Calculated properties

N2H4* → 2 NH2* on Cl-precovered Mo(321) (7.2 Cl/nm²), slab cell with a surface area of 1.11 nm² by harmonic transition-state theory on r2SCAN+rVV10//rev-vdW-DF2 (remark: the same calculation in rev-vdW-DF2 missed its lab check on clean surfaces' barriers; any barrier to entering the layer is left out) -> log10 of the unblocked reaction probability per gas-surface encounter at 300 °C (no blocking by the layer) 0.0
hydrogen transfer to the surface (Si3H8* → SiH3SiH2SiH2* + H*) on Si-terminated C54-TiSi2(111) with an initial F adatom density of 15.4 nm⁻², slab cell with a surface area of 1.36 nm² by harmonic transition-state theory on RPBE//rev-vdW-DF2 (remark: the layer has a lower arrangement that the search missed; the surface itself rearranges; counts from the reactant's rearranged layer; may include a further rebuilding of the surface) -> log10 of the unblocked reaction probability per gas-surface encounter at 300 °C (no blocking by the layer) -26.2
the reaction Rh(MeCp)(chd)* → Rh(cyclo[CH2CHCHCHCHCH])(MeCp)* + H* on Rh(111) precovered with 1.3 (MeCp) per nm², 1.57 nm² cell, chd: 1,3-cyclohexadiene by harmonic transition-state theory on rev-vdW-DF2 (remark: this method missed its lab check on clean surfaces' barriers; any barrier to entering the layer is left out; may be too fast, as any rise to the separated fragments isn't counted) -> log10 of the unblocked reaction probability per gas-surface encounter at 300 °C (no blocking by the layer) -0.4
dissociation step N2(a) → 2 N(a) over Ru(10-15) with an adlayer of 8.9 NH per nm², slab cell with a surface area of 1.35 nm² by harmonic transition-state theory on RPBE//rev-vdW-DF2 (remark: the barrier may be too high, as the path starts above the reactants' lowest state) -> log10 of the unblocked reaction probability per gas-surface encounter at 300 °C (no blocking by the layer) -21.3
reaction Ru(chd)(CO)3* → Ru(chd)(CO)2* + CO* on Al-terminated RuAl(100) precovered with 6.2 CH3 per nm², 1.61 nm² cell, chd: 1,3-cyclohexadiene by harmonic transition-state theory on RPBE//rev-vdW-DF2 (remark: may be too fast, as any rise to the separated fragments isn't counted) -> log10 of the unblocked reaction probability per gas-surface encounter at 300 °C (no blocking by the layer) -46.8
dissociation of adsorbed SiH3Cl into adsorbed SiH2Cl and adsorbed H on the Si-terminated (011) surface of MnP-type RhSi (b < a < c setting) precovered with 10.1 F per nm², slab cell with a surface area of 1.58 nm² by harmonic transition-state theory on RPBE//rev-vdW-DF2 (remark: the layer has a lower arrangement that the search missed; the saddle has no imaginary mode on a rigid slab; the surface itself rearranges; counts from the reactant's rearranged layer; may include a further rebuilding of the surface; any barrier to entering the layer is left out; the saddle is mainly another motion than the bond's breaking) -> log10 of the unblocked reaction probability per gas-surface encounter at 300 °C (no blocking by the layer) -9.5
SiH2N(CH3)2–H bond-breaking step SiH3N(CH3)2* → SiH2N(CH3)2* + H* on Si-terminated NiSi2(111) with 1.7 PF3 nm⁻² preadsorbed, slab cell with a surface area of 1.15 nm² by harmonic transition-state theory on r2SCAN+rVV10//rev-vdW-DF2 (remark: the same calculation in rev-vdW-DF2 missed its lab check on clean surfaces' barriers; the barrier may be too high, as the path starts above the reactants' lowest state; the saddle has no imaginary mode on a rigid slab; any barrier to entering the layer is left out; may be too fast, as any rise to the separated fragments isn't counted) -> log10 of the unblocked reaction probability per gas-surface encounter at 300 °C (no blocking by the layer) 0.0
transfer of one hydrogen atom from CH3OH* to the surface, leaving CH3O*, on Ir(111) initially covered with 1.9 Cp rings/nm², slab cell with a surface area of 1.61 nm² by harmonic transition-state theory on optB88-vdW//rev-vdW-DF2 (remark: the same calculation in rev-vdW-DF2 missed its lab check on clean surfaces' barriers; the layer has a lower arrangement that the search missed; any barrier to entering the layer is left out) -> log10 of the unblocked reaction probability per gas-surface encounter at 300 °C (no blocking by the layer) -3.3
SiH2I2* → SiH2I* + I* step on Co/Si-terminated CoSi(100) carrying 2.6 preadsorbed acetylacetonate (acac) ligands per nm², 1.56 nm² cell, acac: acetylacetonate by harmonic transition-state theory on RPBE//rev-vdW-DF2 -> log10 of the unblocked reaction probability per gas-surface encounter at 300 °C (no blocking by the layer) -8.9
SiHCl3* → SiCl3* + H* on CoSi2(111), Si-terminated, 3.4 acac nm⁻² precoverage, 1.49 nm² cell, acac: acetylacetonate by harmonic transition-state theory on optB88-vdW//rev-vdW-DF2 (remark: the same calculation in rev-vdW-DF2 missed its lab check on clean surfaces' barriers; the layer has a lower arrangement that the search missed; counts from the reactant's rearranged layer; the barrier may be too low, as DFT didn't follow the whole path; a lower path may have been missed; may be too fast, as any rise to the separated fragments isn't counted) -> log10 of the unblocked reaction probability per gas-surface encounter at 300 °C (no blocking by the layer) -17.5
reaction PtCl2(CO)2* → PtCl2(CO)* + CO* on Si-terminated PtSi(011) (axes b < a < c) precovered with 5.7 I per nm², slab cell with a surface area of 1.58 nm² by harmonic transition-state theory on RPBE//rev-vdW-DF2 (remark: the surface itself rearranges; the layer rearranges into a higher form than its reference, and a lower one may exist; getting through the layer probably has a higher barrier; only an estimate, as no saddle converged; may be too fast, as any rise to the separated fragments isn't counted) -> log10 of the unblocked reaction probability per gas-surface encounter at 300 °C (no blocking by the layer) -30.0
Br transfer to the surface (MoBr4* → MoBr3* + Br*) on the Si-terminated Mo3Si(110) slab with a preadsorbed Cl layer of 7.4 atoms nm⁻², slab cell with a surface area of 1.35 nm² by harmonic transition-state theory on r2SCAN+rVV10//rev-vdW-DF2 (remark: the same calculation in rev-vdW-DF2 missed its lab check on clean surfaces' barriers; the layer rearranges into a higher form than its reference, and a lower one may exist; any barrier to entering the layer is left out; may be too fast, as any rise to the separated fragments isn't counted) -> log10 of the unblocked reaction probability per gas-surface encounter at 300 °C (no blocking by the layer) -1.0
formation of Ir(CO)3* and Cl* from IrCl(CO)3* on the Al/Ir-terminated IrAl(110) slab at an initial coverage of 15.6 Ir* per nm², slab cell with a surface area of 1.02 nm² by harmonic transition-state theory on rev-vdW-DF2 (remark: this method missed its lab check on clean surfaces' barriers; may be too fast, as any rise to the separated fragments isn't counted) -> base-10 logarithm of the reactive sticking coefficient at 300 °C 0.0
Br transfer to the surface (TaBr5* → TaBr4* + Br*) on the Si-terminated TaSi2(10-12) slab with a preadsorbed H layer of 13.8 atoms nm⁻², slab cell with a surface area of 1.53 nm² by harmonic transition-state theory on optB88-vdW//rev-vdW-DF2 (remark: the same calculation in rev-vdW-DF2 missed its lab check on clean surfaces' barriers; any barrier to entering the layer is left out; may be too fast, as any rise to the separated fragments isn't counted) -> log10 of the unblocked reaction probability per gas-surface encounter at 300 °C (no blocking by the layer) -0.8
the reaction Ni(CH2CHCH2)2* → Ni(CH2CHCH2)(CH2CCH2)* + H* on Ni-terminated δ-Ni2Si(100) (axes b < a < c) precovered with 13.4 Si per nm², 1.05 nm² cell by harmonic transition-state theory on RPBE//rev-vdW-DF2 (remark: the barrier may be far too high, as the path may not begin at the reactant's lowest pose; the surface itself rearranges; DFT didn't follow the whole path; may be too fast, as any rise to the separated fragments isn't counted) -> base-10 logarithm of the reactive sticking coefficient at 300 °C -7.1
the reaction Si3H8* → SiH3SiH2* + SiH3* on Si-terminated tetragonal WSi2(112) precovered with 6.4 Br per nm², 1.24 nm² cell by harmonic transition-state theory on r2SCAN+rVV10//rev-vdW-DF2 (remark: the same calculation in rev-vdW-DF2 missed its lab check on clean surfaces' barriers; the layer has a lower arrangement that the search missed; the surface itself rearranges; the layer rearranges into a higher form than its reference, and a lower one may exist; DFT didn't follow the whole path) -> log10 of the unblocked reaction probability per gas-surface encounter at 300 °C (no blocking by the layer) -17.3
reaction TiCpCl3* → TiCl3* + (Cp)* on Al-terminated Al3Ti(110) precovered with 7.1 CH3 per nm², slab cell with a surface area of 1.4 nm² by harmonic transition-state theory on optB88-vdW//rev-vdW-DF2 (remark: the same calculation in rev-vdW-DF2 missed its lab check on clean surfaces' barriers; the layer has a lower arrangement that the search missed; the program warned about an electronic state; the layer rearranges into a lower form than its reference; the search may have missed a lower arrangement of the layer; the layer is metastable; only an estimate, as no saddle converged; may be too fast, as any rise to the separated fragments isn't counted) -> log10 of the unblocked reaction probability per gas-surface encounter at 300 °C (no blocking by the layer) -31.2